Simulation summary

* SiGe(11-20) [P3m1], H-terminated 6.0 Å slab: rev-vdW-DF2 (remark: doubtful: it includes the strain energy of another functional's geometry) surface energy referenced to the bulk and molecular H₂ 0.359 J/m2
* R8 germanium(10-10), H-terminated 3.6 Å slab: r2SCAN (remark: doubtful: it includes the strain energy of another functional's geometry) surface energy referenced to the bulk and molecular H₂ 0.189 J/m2